DFT results

formula, case, theory, remark, log10 of the ratio of the uptake rate on bare Si to that on Si3N4 at 400 °C, log10 of the ratio of the uptake rate on bare Si to that on Si3N4 at 500 °C
"bare Si(100), with buckled dimers (p(2×2)) versus amorphous Si3N4 with 4.3 NH2 and 4.3 NH per nm²", "initial uptake of methylsilane with no inhibitor, precursor partial pressure 10 Pa", transition-state theory on r²SCAN+rVV10 (no better than guessing on published processes), "this method missed its lab check on sticking probabilities; first steps on ideal surfaces, not a film's selectivity; one patch of a glass that a learned potential made; the slab has a lower form; this approach missed its lab check on selectivity; uptake on bare Si may be too low", 11.1, 9.8